Calculated properties

non-crystalline Ga-Zn oxide of metal composition Ga:Zn = 1:2, O atom (bonded to 1 Ga and 3 Zn at 1.86 to 2.16 Å) (the lower in coupling of 2 such), quenched sample no. 4, free of defects | r²SCAN (remark: such values missed their lab check; a learned potential made the glass) | ¹⁷O QCC (C_Q) -3.49 MHz | electric-field-gradient (EFG) asymmetry η 0.65
HZO (HfZrO₄) (space group No. 2), W replacing Zr (WZr), ordered phase of the alloy | r²SCAN (remark: this charge state isn't settled) | nearest-neighbour W–O distance, charge state -3 2.05 Å | Δr(W) from the lattice site, q = -3 0.63 Å
non-crystalline In-Ga oxide of metal composition In:Ga = 1:5, H on metal at an O vacancy holding one H (charge -1; with two electrons trapped on metals) | r²SCAN (remark: such values missed their lab check, which had only other elements; a learned potential made the glass; some sites may ionize in a larger cell; some sites aren't minima in HSE06; some sites include a lasting rearrangement of the glass; most sites are probably less stable than at charge +1) | average absolute quadrupolar coupling constant C_Q of H-2, 8 sites bonded to 1 In and 1 Ga 0.071 MHz
β-silicon nitride, pair made of C replacing Si and a N vacancy defect (CSi–VN), N site surrounded by 3 Si atoms averaging 1.74 Å away, m_tot(q = 0) = 1 μB, m_tot(q = -1) = 0 μB, q = 0 not in its ground-state configuration | r²SCAN + one-dimensional multiphonon theory with HSE06 coupling (remark: such values missed their lab check badly, and real capture can be far faster) | electron capture cross section by direct multiphonon emission at 300 K for the defect in charge state 0 3.4e-17 cm²
non-crystalline In-Zn oxide of metal composition In:Zn = 1:3, O atom (bonded to 3 In and 1 Zn; 3.70 Å from the defect) at an O vacancy (charge 0; the missing O was bonded to 2 In and 2 Zn; nearest metals In at 1.5 Å, In at 2.0 Å, Zn at 2.5 Å, Zn at 2.9 Å and Zn at 3.0 Å) | HSE06 on r²SCAN geometries (remark: such values missed their lab check; a learned potential made the glass; includes a lasting rearrangement of the glass) | ¹⁷O QCC (C_Q) 4.34 MHz
near-interface N dangling bond back-bonded to two Si for Si₂N₂O on Si(001), 3.2 Å into the amorphous Si2N2O from interface 2, total charge 0, reaction: N• + H2 → N-H + H | HISS (remark: one path at one site in one model; not checked against measurements) | reaction energy ΔE_r with non-interacting reactants and non-interacting products -0.69 eV
step HCHO* → HCO* + H* on DMBD-precovered Ru(0001) (1.3 DMBD/nm²), 1.59 nm² cell, dmbd: 2,3-dimethylbutadiene | harmonic transition-state theory on rev-vdW-DF2 (remark: this method missed its lab check on clean surfaces' barriers) | log10 of the forward rate constant in s⁻¹ at 200 °C 12.9 | log10 of the forward rate constant in s⁻¹ at 300 °C 13.0 | log10 of the forward rate constant in s⁻¹ at 400 °C 13.1
SiMe2(NMe2)2 adsorbed on amorphous Al2O3 with 7.2 F per nm², 0.90 intact molecules per nm² | r²SCAN+rVV10 (remark: one small patch, and a learned potential made the glass; the surface is metastable, as it has a lower form) | Q_Bader(adsorbate), net 0.08 e | E_vac(after adsorption) − E_vac(before adsorption) -2.32 eV
substitutional aluminum at the Hf site in the 180° polarization domain wall lying on (010) in Pca2_1 HfO₂, polar layers in register with the tetragonal pattern kept, -1% biaxial strain normal to the polar axis, -1 charge state, defect at non-polar parent-cell coordinates (0, 0, 0), one defect per 53 Å² wall area | r²SCAN+rVV10 | shortest bond length of Al at its most favorable position at the domain wall 1.82 Å | net atomic charge of Al from Bader analysis, most stable site at the DW 2.59 e | shortest Al bond length in the preferred domain 1.85 Å | net atomic charge of Al from Bader analysis, preferred domain 2.59 e
N₂H₄ adsorbed on the (111) face of iridium with an existing adlayer of 1.9 EtCp/nm², 1.61 nm² surface supercell | rev-vdW-DF2 | adsorbate net charge from Bader charge analysis 0.19 e | ΔΦ_ads -0.04 eV | maximum harmonic vibrational wavenumber of the adsorbate 3370 cm^-1
Si DB backed by three Si atoms near the Si(001)/HfO₂ interface, 0.6 Å into the Si from interface 1, the upper (001) face of Si against HfO2, total charge 0, reaction: Si-H + H′2 → Si-H′ + HH′ | HSE06 (remark: one path at one site in one model; an end point may not be fully relaxed; this method missed its lab check) | E_rel of the initial state (ref. charge-neutral passivated site alone and free H₂) 0.37 eV | E_final − [E(isolated neutral passivated site) + E(H₂, gas)] 0.46 eV
third intermediate in the aqueous cleavage of the Si-N bond of Si(NHSiH3)(NH2)2-NHSiH3 (a cluster model of silicon nitride) by water, 3 further explicit waters, in pure water, associative path; at this point: adduct | B3LYP-D4/C-PCM | Si(central)–N(leaving) bond length 1.747 Å | ∠(new ligand–central atom–leaving group) 115 °